DFT results

CuMnO2 (space group P-1), uniaxially strained by +3% along [001], zero transverse strain | DFT (PBE) | magnetic moment 0.00 μB/atom
manganese sulphate (space group Cmcm), (100) in-plane biaxial strain of +1.5% | DFT (PBE) | magnetic moment 0.83 μB/atom
NaY2FeO6 (space group R-3), +3% uniaxial strain along [0001], other dimensions held | mBJ | magnetic moment 0.30 μB/atom
nickel dichloride, 2D sheet, -1.2% in-plane biaxial strain | DFT (PBE) | magnetic moment 0.67 μB/atom
cubic Laves phase ZrCo2 | RPBE | magnetic moment 0.32 μB/atom
MoOS (space group F-43m) | DFT (PBEsol) | magnetic moment 0.67 μB/atom
MnFeAl2Sn2 (space group P-4m2), -3.6% biaxial strain in the (001) plane, other dimensions held | DFT (PBEsol) | magnetic moment 0.41 μB/atom
Mn2PI (space group Cm) | PBE+U | magnetic moment 0.00 μB/atom
Gd2TlP2 (space group Cmc21) | PBE+U | magnetic moment 2.95 μB/atom
LuBi2FeO6 (space group R-3), at p = 20 GPa | BLYP | magnetic moment 0.10 μB/atom
T′-Pr2CuO4 (space group I4/mmm) | DFT (PBE) | magnetic moment 0.50 μB/atom
rock-salt SmO, at p = 12 GPa | LAK | magnetic moment 2.94 μB/atom
BaCo2Bi2O (space group P4/mmm), -0.75% biaxial strain in the (001) plane | DFT (PBEsol) | magnetic moment 0.54 μB/atom
MnFe4Co5 (space group P2/m) | DFT (PBEsol) (remark: doubtful) | magnetic moment 0.88 μB/atom
BaLaRu2O6 (space group Fm-3m) | DFT (PBEsol) | magnetic moment 0.28 μB/atom
CaFe2HfO6 (space group R32) | DFT (PBE) | magnetic moment 0.59 μB/atom
CdMnCl4, 2D sheet, -1% in-plane uniaxial strain perpendicular to the shortest lattice vector | DFT (PBE) | magnetic moment 0.83 μB/atom
Ti2Cl3Br3, sheet | hybrid DFT (HSE06) | magnetic moment 0.25 μB/atom
Eu4Rh3Ga16 (space group P4/mmm) | PBE+U | magnetic moment 0.00 μB/atom
Nb4CoSi (space group P4/mcc) | DFT (PBE) | magnetic moment 0.00 μB/atom
V6GaPb (space group Pm-3) | SCAN | magnetic moment 0.29 μB/atom
Fe5ZnO8 (space group F-43m) | DFT (PBEsol) | magnetic moment 0.96 μB/atom [experiment: Zn0.5Fe2.5O4 (alloy, spinel, Fd-3m): saturation moment per atom 0.829 μB]
ScVF6 (space group P-31m) | DFT (r2SCAN) | magnetic moment 0.25 μB/atom
Ni2Ge (space group P63/mmc), on the lattice of Ni2In | revTPSS | magnetic moment 0.00 μB/atom